DFT results

Crystal, System, Theory, Remark, Result
α-cristobalite SiO2(101) with 4.9 single silanols per nm², "reaction O-WCl4* + SiH4 → O-WHCl3* + SiH3Cl (ligand swap with a co-reactant; following O-H* + WCl5 → O-WCl4* + HCl; the grafted W is bonded to one O and one OH of the surface), 1.63 nm² cell", RPBE//r²SCAN+rVV10, not checked against measurements, "surface reaction barrier from the adsorbed reactant, E_act 0.55 eV; transition-state energy relative to the separated reactants 0.67 eV; reverse barrier from the adsorbed products 0.56 eV; overall activation energy, largest rise from any state to a later one, with desorption included 0.67 eV"
H-terminated Si(001)-2×1 (except at the reaction site), "reaction AlCl3(g) → AlCl2* + Cl* (dissociative adsorption) at the two atoms of one dimer (bare Si and bare Si), 2.36 nm² cell", rev-vdW-DF2//r²SCAN+rVV10, r2SCAN+rVV10 missed its lab check on barriers; the saddle may be that of another motion, E(TS) − E(adsorbed reactants) 0.16 eV; transition-state energy relative to the separated reactants -2.02 eV; reverse barrier height 0.02 eV
W(110) (clean surface), "reaction [C2H3O2]* + Mo(C6H6)2 → [C2H3O2]Mo(C6H6)* + C6H6 at a full inhibitor layer of acetic acid (bound by AcOH → C2H3O2* + ½ H2; 7.4 per nm²), less one molecule per cell,, 1.48 nm² cell", rev-vdW-DF2//r²SCAN+rVV10, "not checked against measurements; a lower path may exist; from a constrained structure, not a true saddle; the top may be a constrained point on the way into the layer; the true top may be higher", "E_TS − E_IS, with the adsorbed state as initial state (IS) 3.29 eV"
"amorphous MoO3 with 4.1 OH per nm² (a model of molybdenum's native oxide), carrying the product of O-H* + MoO2Cl2 → O-MoO2Cl* + HCl", "reaction MoO2Cl* + H2 → (MoO2Cl·H2)* (with its H-H bond parted), 1.46 nm² cell", HSE06-D3(BJ)//r²SCAN+rVV10, not checked against measurements; a structure isn't fully relaxed; one patch of a glass that a learned potential made; the path was followed in a higher electronic state; the precursor's own reaction is doubtful, "E_TS − E_IS, with the adsorbed state as initial state (IS) 1.74 eV; transition-state energy relative to the separated reactants 1.70 eV"
clean (0001) surface of Ru, "reaction SiH3* → SiH2* + H* (further dissociation; following SiH4 → SiH3* + H*; the grafted Si is bonded to three Ru of the surface), 1.01 nm² cell", RPBE//r²SCAN+rVV10, not checked against measurements; other bonds change too, reaction barrier referenced to the starting point of the path 0.03 eV; reverse reaction barrier 0.12 eV
uncovered amorphous HfO₂ surface, "etch step NF3(g) → 2 F (each on 1 Hf) + NF (on 1 O) (NF3 breaking its N-F bond), 1.19 nm² cell", HSE06-D3(BJ)//r²SCAN+rVV10, not checked against measurements; one patch of a glass that a learned potential made, "forward activation barrier starting from the adsorbed reactant 0.36 eV; transition-state energy relative to the separated reactants -0.11 eV; E_a,rev 4.74 eV; E_a,overall (largest rise from any state to a later one) 0.36 eV"
amorphous Ta2O5 with 4.7 OH per nm², "reaction HfCp2Cl2 → HfC10H10Cl* + Cl* (HfCp2Cl2 = dichlorobis(cyclopentadienyl)hafnium), 1.27 nm² cell", HSE06-D3(BJ)//r²SCAN+rVV10, r2SCAN+rVV10 missed its lab check on barriers; one patch of a glass that a learned potential made; the slab has a lower form, "E_TS − E_IS, with the adsorbed state as initial state (IS) 0.79 eV; transition-state energy relative to the separated reactants -0.95 eV"
"β-Si₃N₄ (0001) surface with NH₂ and NH densities of 6.0 and 6.0 nm⁻², respectively", "reaction N-SiH2Cl* + NH3 → N-SiH2(NH2)* + HCl (co-reactant's ligand exchange; following N-H* + SiH2Cl2 → N-SiH2Cl* + HCl; the grafted Si is bonded to one NH of the surface), 1.50 nm² cell", ωB97M-V//r²SCAN+rVV10, r2SCAN+rVV10 missed its lab check on barriers, "surface reaction barrier from the adsorbed reactant, E_act 0.51 eV; transition-state energy relative to the separated reactants 0.21 eV; reverse barrier from an intermediate 0.25 eV; overall activation energy, largest rise from any state to a later one, with desorption included 0.88 eV"